Rb<sub>4</sub>TiSe<sub>4</sub> (P-43m) | DFT (PBEsol) (remark: doubtful) | directional harmonic mean hole mass ⟨1/m<sub>h</sub>*⟩⁻¹ 5.138 mₑ
Sr3SnTi2O9 (P-3m1) | optB86b-vdW | directional harmonic mean hole mass ⟨1/m<sub>h</sub>*⟩⁻¹ 1.088 mₑ
AgCuBr2 (P3m1), +1.5% biaxial strain in the (0001) plane, other dimensions held | DFT (PBE) | directional harmonic mean hole mass ⟨1/m<sub>h</sub>*⟩⁻¹ 0.557 mₑ | E<sub>strained</sub> − E<sub>unstrained</sub> 2.251 meV per atom | ⟨σ<sub>∥</sub>⟩ (tension positive) 0.925 GPa
CaMgPt<sub>3</sub>O<sub>8</sub> (R3m) | DFT-LDA (remark: doubtful) | directional harmonic mean hole mass ⟨1/m<sub>h</sub>*⟩⁻¹ 4.687 mₑ
Ti<sub>2</sub>Si<sub>3</sub>C<sub>5</sub> (P3m1), in the unit cell of Hf<sub>2</sub>Si<sub>3</sub>C<sub>5</sub> | r2SCAN meta-GGA | directional harmonic mean hole mass ⟨1/m<sub>h</sub>*⟩⁻¹ 0.701 mₑ
SnSi<sub>2</sub>O<sub>6</sub> (C2), (001) plane strained biaxially by -1.6% | revTPSS | directional harmonic mean hole mass ⟨1/m<sub>h</sub>*⟩⁻¹ 2.971 mₑ | E<sub>strained</sub> − E<sub>unstrained</sub> 2.389 meV per atom | ⟨σ<sub>∥</sub>⟩ (tension positive) -0.927 GPa
AlB<sub>3</sub>N<sub>4</sub> (Pmm2) | PBE+D3(BJ) (remark: doubtful) | directional harmonic mean hole mass ⟨1/m<sub>h</sub>*⟩⁻¹ 1.134 mₑ
NaNbSe<sub>2</sub> (P6<sub>3</sub>/mmc), (0001) plane strained biaxially by -2.4% | DFT (PBEsol) | directional harmonic mean hole mass ⟨1/m<sub>h</sub>*⟩⁻¹ 0.620 mₑ | E<sub>strained</sub> − E<sub>unstrained</sub> 12.32 meV per atom | ⟨σ<sub>∥</sub>⟩ (tension positive) -4.046 GPa
ordered AlAs<sub>0.875</sub>Sb<sub>0.125</sub> (Pm), uniaxial [010] strain of -2.4% | DFT (PBEsol) (remark: doubtful) | directional harmonic mean hole mass ⟨1/m<sub>h</sub>*⟩⁻¹ 0.288 mₑ
KYZr<sub>2</sub>O<sub>6</sub> (P4/mmm) | TPSS | directional harmonic mean hole mass ⟨1/m<sub>h</sub>*⟩⁻¹ 1.593 mₑ
Ce2ZrO6 (P-3m1) | DFT (PBE) | directional harmonic mean hole mass ⟨1/m<sub>h</sub>*⟩⁻¹ 1.882 mₑ
ordered Sc<sub>0.5</sub>Al<sub>0.5</sub>N (Pna2<sub>1</sub>), (100) in-plane biaxial strain of -2.25%, no out-of-plane cell relaxation | DFT-LDA | directional harmonic mean hole mass ⟨1/m<sub>h</sub>*⟩⁻¹ 0.729 mₑ
Cd3SSeTe (Imm2) | optB88-vdW | directional harmonic mean hole mass ⟨1/m<sub>h</sub>*⟩⁻¹ 0.160 mₑ
K<sub>2</sub>Zn<sub>6</sub>O<sub>7</sub> (P4<sub>2</sub>/mnm) | DFT (PBEsol) (remark: doubtful) | directional harmonic mean hole mass ⟨1/m<sub>h</sub>*⟩⁻¹ 1.073 mₑ
LiAgF<sub>4</sub> (P2<sub>1</sub>/c), +4.5% uniaxial deformation along [100], cell otherwise fixed | DFT (PBEsol) (remark: doubtful) | directional harmonic mean hole mass ⟨1/m<sub>h</sub>*⟩⁻¹ 4.902 mₑ
SiGe5N8 (Pm), +1.5% uniaxial strain along [001] | DFT (PBEsol) (remark: doubtful) | directional harmonic mean hole mass ⟨1/m<sub>h</sub>*⟩⁻¹ 4.767 mₑ
GeSe, sheet | DFT-LDA | directional harmonic mean hole mass ⟨1/m<sub>h</sub>*⟩⁻¹ 0.118 mₑ
Ga3AlP3As (Cm), +3% biaxial strain in the (001) plane, other dimensions held | PBE+D3(BJ) | directional harmonic mean hole mass ⟨1/m<sub>h</sub>*⟩⁻¹ 0.173 mₑ
InSnBr<sub>3</sub> (Pnma) | DFT-LDA | directional harmonic mean hole mass ⟨1/m<sub>h</sub>*⟩⁻¹ 0.690 mₑ
ordered ZnS<sub>0.75</sub>Se<sub>0.25</sub> (Pm) | DFT (PBE) | directional harmonic mean hole mass ⟨1/m<sub>h</sub>*⟩⁻¹ 0.386 mₑ
SnPt<sub>2</sub>S<sub>2</sub>Te<sub>3</sub>Se, 2D sheet | r2SCAN meta-GGA | directional harmonic mean hole mass ⟨1/m<sub>h</sub>*⟩⁻¹ 0.845 mₑ
Ga<sub>2</sub>S<sub>2</sub>Te (I4<sub>1</sub>md), (001) in-plane biaxial strain of -3.6%, no out-of-plane cell relaxation | DFT (PBEsol) | directional harmonic mean hole mass ⟨1/m<sub>h</sub>*⟩⁻¹ 0.411 mₑ | ⟨σ<sub>∥</sub>⟩ (tension positive) -2.997 GPa
MoSSe (Cm) | PBE+D3(BJ) | directional harmonic mean hole mass ⟨1/m<sub>h</sub>*⟩⁻¹ 0.845 mₑ
orthorhombic calcium bromide, (100) plane strained biaxially by +1.2% | DFT (PBEsol) | directional harmonic mean hole mass ⟨1/m<sub>h</sub>*⟩⁻¹ 0.839 mₑ | E<sub>strained</sub> − E<sub>unstrained</sub> 0.806 meV per atom | ⟨σ<sub>∥</sub>⟩ (tension positive) 0.376 GPa